Simulation summary

Cu9Al2In (#71) by PBEsol -> average bond length from In to its 8 closest atoms 2.632 Å